| compound | system | method | remark | molecular adsorption energy (negative if bound) [eV] |
|---|---|---|---|---|
| clean TiN(100) surface | bis(cyclopentadienyl)nickel adsorbed on a full inhibitor layer of butanethiol (bound by BuSH → C4H9S* + ½ H2; 5.6 per nm²), less one molecule per cell,, 1.78 nm² periodic slab model | optB88-vdW//r²SCAN+rVV10 | not checked against measurements; the reference layer relaxed to a lower form | -0.65 |
| amorphous HfO2 surface with an OH density of 6.7 nm⁻² | tetrakis(dimethylamido)hafnium adsorbed on a full inhibitor layer of phenylphosphonic acid (bound by PhPO3H2 + OH* → PC6H5O3* + H* + H2O; 3.3 per nm²), less one molecule per cell,, 1.19 nm² periodic slab model | HSE06-D3(BJ)//r²SCAN+rVV10 | not checked against measurements; one patch of a glass that a learned potential made | -1.12 |
| bare (0001) face of ruthenium | H2 adsorbed on a full inhibitor layer of 1-hexyne (bound by BuCCH → C6H9* + ½ H2; 6.3 per nm²), 1.57 nm² periodic slab model | RPBE//r²SCAN+rVV10 | r2SCAN+rVV10 missed its lab check on layers' densities and losses | 0.04 |
| amorphous RuO2 film on Ru(0001) bearing 3.8 OH/nm² (model of the native oxide on Ru) | tricarbonyl(trimethylenemethane)ruthenium adsorbed on a full inhibitor layer of butylphosphonic acid (bound by BuPO3H2 + OH* → PC4H10O3* + H2O; 3.8 per nm²), less one molecule per cell,, 1.57 nm² periodic slab model | optB88-vdW//r²SCAN+rVV10 | not checked against measurements; its electronic state is in doubt; one patch of a glass that a learned potential made; the reference layer relaxed to a lower form | -0.78 |
| amorphous SiO2 with 4.1 OH per nm² | (cyclopentadienyl)tris(dimethylamido)hafnium adsorbed on a full inhibitor layer of CF3COOH (bound by CF3COOH + OH* → C2O2F3* + H2O; 3.4 per nm²), less one molecule per cell,, 1.45 nm² cell | r²SCAN+rVV10 | not checked against measurements; one patch of a glass that a learned potential made; the slab has a lower form | -0.80 |
| hexagonal-phase La2O3(0001) hydroxylated to 10.0 OH groups/nm² | tricarbonyl(2,3-dimethylbutadiene)ruthenium adsorbed, 1.20 nm² periodic slab model | HSE06-D3(BJ)//r²SCAN+rVV10 | not checked against measurements; the slab has a lower form; the surface has many forms, and lower ones may exist | -1.03 |
| amorphous WO3, OH coverage 4.1 nm⁻² (native WOx model) | H2O adsorbed on a full inhibitor layer of trimethoxy(propyl)silane (bound by Si(nPr)(OMe)3 + H* → SiC5H13O2* + CH4O; 2.0 per nm²), 1.46 nm² periodic slab model | optB88-vdW//r²SCAN+rVV10 | r2SCAN+rVV10 missed its lab check on layers' densities and losses; one patch of a glass that a learned potential made | -0.35 |
| amorphous MoO3 with 4.1 OH per nm² (a model of molybdenum's native oxide), carrying the product of O-H* + Ru(C6H6)(chd) → O-Ru(C6H6)(chd·H)* | H2 adsorbed, 1.46 nm² periodic slab model | r²SCAN+rVV10 | not checked against measurements; one patch of a glass that a learned potential made; the precursor's own reaction is doubtful | -0.13 |
| bare (110) face of tungsten | tetrakis(dimethylamido)zirconium adsorbed on a full inhibitor layer of aniline (bound by aniline → C6H6N* + ½ H2; 2.7 per nm²), less one molecule per cell,, 1.48 nm² periodic slab model | rev-vdW-DF2//r²SCAN+rVV10 | not checked against measurements; its electronic state is in doubt | -0.86 |
| Si(100)-(2×1), with one H on each dimer atom, carrying the product of MoOF4 → MoOF4* (with new covalent bonds, with further changes of bonds) | H2 adsorbed, 1.18 nm² periodic slab model | rev-vdW-DF2//r²SCAN+rVV10 | not checked against measurements; the precursor's own reaction is doubtful | -0.05 |
| bare Co(0001) | bis(2,4-dimethylpentadienyl)ruthenium adsorbed, 1.47 nm² cell | r²SCAN+rVV10 | a lower, reacted state exists | -1.35 |
| unpassivated a-Al2O3 slab without adsorbates | tricarbonyl(trimethylenemethane)ruthenium adsorbed on a full inhibitor layer of aniline (bound by aniline → C6H6N* + H*; 2.7 per nm²), 1.11 nm² periodic slab model | r²SCAN+rVV10 | not checked against measurements; one patch of a glass that a learned potential made | -0.98 |